First-principles data

Task: estimate the PBE+D3(BJ) result for monoclinic Al₃Se₂S in Cm, monoclinic.
Answer: formation energy per atom -0.74 eV/atom

Task: estimate the DFT-LDA result for trigonal RbAu₃O₂ in P3̄m1, trigonal (remark: doubtful: it includes the strain energy of another functional's geometry).
Answer: formation energy per atom -0.32 eV/atom

Task: estimate the r²SCAN result for monoclinic GaAl₂Sb₃ in Cc, monoclinic (remark: doubtful: it includes the strain energy of another functional's geometry).
Answer: formation energy per atom -0.27 eV/atom

Task: estimate the r²SCAN result for rhombohedral CdIn₄As₄S in R3m, rhombohedral.
Answer: formation energy per atom -0.46 eV/atom

Task: estimate the LAK result for orthorhombic KScHf₂O₆ in Pmm2, orthorhombic.
Answer: formation energy per atom -3.47 eV/atom

Q: What does GGA-PBE give for tetragonal TlAlF₄ in P4/mmm, tetragonal (remark: doubtful: it includes the strain energy of another functional's geometry)?
A: The formation energy per atom is -2.93 eV/atom.

Q: What does GGA-PBEsol give for orthorhombic GePbCSn in Pmm2, orthorhombic (remark: doubtful: it relaxed to a cell whose proportions differ from the given one's by over 8%)?
A: The formation energy per atom is 0.81 eV/atom.

Q: What does GGA-PBEsol give for monoclinic PbCdS₂ in Cm, monoclinic?
A: The formation energy per atom is -0.47 eV/atom.

Q: What does PET-OMat-S (machine-learned potential) give for cubic InAuPdSn in F4̄3m, cubic?
A: The formation energy per atom is -0.08 eV/atom.

Q: What does r²SCAN give for tetragonal Ca₄CCl₄ in I4/mmm, tetragonal?
A: The formation energy per atom is -1.77 eV/atom.

Q: What does r²SCAN give for monoclinic Al₂YLuO₆ in Pm, monoclinic (remark: doubtful: it includes the strain energy of another functional's geometry)?
A: The formation energy per atom is -3.59 eV/atom.

Task: estimate the DFT-LDA result for MoReSe4 in P-6m2 (remark: doubtful).
Answer: formation energy per atom -0.43 eV/atom

Task: estimate the MS2 result for Mo2Ru2NiSi4 in P3m1 (remark: doubtful: it includes the strain energy of another functional's geometry).
Answer: formation energy per atom 0.12 eV/atom

Q: What does GGA-PBEsol give for hexagonal SnGe in P6₃/mmc, hexagonal?
A: The formation energy per atom is 0.15 eV/atom.

Task: estimate the PBE+U result for monoclinic SrYCo₄O₇ in C2, monoclinic.
Answer: formation energy per atom -2.10 eV/atom

Q: What does SevenNet-l3i5 (machine-learned potential) give for Ge2ZrSiO6 in Pmm2?
A: The formation energy per atom is -2.02 eV/atom.